crystal	space group	system	measured	method	remark	result
Pb4S3Se(010) slab	P21/m	film thickness 10.5 Å	-	BLYP	doubtful: it includes the strain energy of another functional's geometry	E_surf 0.28 J m-2
Rh4Al(110) slab	I4/m	film thickness 8.4 Å	-	HSE06	-	vacuum work function 4.70 eV
Hg2SnGeAs2P2	C2	-	-	BEEF-vdW	-	ΔH_f 0.10 eV/atom
HfTiS4(100) slab	P21	film thickness 11.6 Å	-	BLYP	doubtful: it includes the strain energy of another functional's geometry	E_surf 0.25 J m-2
Si8C2Sn5Ge	Amm2	-	-	r2SCAN	-	V/N 21.3 Å3/atom
U2Cu2As3O	P4/nmm	lanthanum atom occupying a uranium lattice site (LaU) (12-fold site), 12.5% La doping	-	PBEsol	-	average DOS within approximately ±0.4 eV of the Fermi level 1.234 states/eV per atom; spin polarization around the Fermi energy 81.50 %; net μ_spin per cell 13.98 μB; largest on-site spin moment 1.844 μB
Fe3PtPd2	Cmmm	neutral palladium-on-iron antisite (PdFe) (next to 4 Fe, 6 Pd and 2 Pt), calculated in a cell of 36 atoms	-	r2SCAN	-	average DOS within approximately ±0.4 eV of the Fermi level 0.617 states/eV per atom; spin polarization around the Fermi energy -55.77 %; net μ_spin per cell 60.24 μB; largest on-site spin moment 3.251 μB
Ge5Si9C2	Pm	neutral Si vacancy (site 8 of 9), 32-atom cell, from the pure elements	-	r2SCAN	-	E_f 1.46 eV
VOCl (vanadium oxymonochloride)	Pmmn	two-dimensional structure, 1L	bulk VOCl (Pmmn): band gap = 2.1 eV	r2SCAN+D3(BJ)	-	calculated band gap E_g 0.21 eV
Zr2Pd2Au	Cmcm	-	-	EAM (force field)	-	lowest Γ-point phonon frequency excluding acoustic modes (imaginary reported as negative) 59.60 cm-1
Hf4Ti2CN5	P3m1	neutral nitrogen-on-carbon antisite (NC), calculated in a cell of 48 atoms	-	LDA	-	average DOS within approximately ±0.4 eV of the Fermi level 0.319 states/eV per atom
In2GeSTe2(110) slab	I4mm	film thickness 5.9 Å	-	HSE06	doubtful: it includes the strain energy of another functional's geometry	E_surf 0.07 J m-2
AuBiO2	P21/m	-	-	r2SCAN	-	V/N 17.5 Å3/atom
FeBiO4	Cmmm	neutral bismuth vacancy (VBi), 24-atom cell, chemical potentials of the pure elements	-	HSE06	doubtful: it includes the strain energy of another functional's geometry	E_f 10.46 eV
SrPd2Ga	P63/mmc	-	-	SevenNet-l3i5 (machine-learned potential)	without LO-TO splitting	highest-frequency Γ mode without LO–TO splitting 178 cm-1
cassiterite (tin(IV) oxide)	-	ruthenium atom occupying a tin lattice site (RuSn), 1 in every 8 substituted	undoped SnO2 (tetragonal, P42/mnm): band gap = 3.54 eV (300 K)	HSE06	-	calculated widest gap in the density of states around E_F 2.438 eV; calculated energy separation between the highest filled and lowest empty states 2.438 eV; net μ_spin per cell 2 μB; largest on-site spin moment 1.596 μB
Cs2RhF4Cl2	I4/mmm	neutral cesium vacancy (VCs), calculated in a cell of 36 atoms	-	HSE06	-	calculated energy separation between the highest filled and lowest empty states 0.000 eV; net μ_spin per cell 5 μB; largest on-site spin moment 0.777 μB
Co2AgSn4	R-3m	-	-	PBEsol	-	average DOS within approximately ±0.2 eV of the Fermi level 0.533 states/eV per atom
SiTe (silicon monotelluride)	-	gallium atom occupying a silicon lattice site (GaSi) in a sheet, 1 in every 18 substituted	-	mTASK	doubtful	vacuum work function 4.39 eV
BaPd2Ga	P63/mmc	-	-	PET-OMat-S (machine-learned potential)	without LO-TO splitting	highest-frequency Γ mode without LO–TO splitting 185 cm-1
MnFe3N4	I-42m	-	-	r2SCAN+rVV10	-	average DOS within approximately ±0.4 eV of the Fermi level 0.712 states/eV per atom
Y2Ga3Al3(0001) slab	R-3m	film thickness 9.3 Å	-	MACE-MPA-0 (machine-learned potential)	-	E_surf 0.90 J m-2
Hf2TaPt9	P4/mmm	-	-	HSE06	-	average DOS within approximately ±0.4 eV of the Fermi level 0.445 states/eV per atom
BaIrPtO6	P312	-	-	r2SCAN	-	magnetic moment 0.33 μB/atom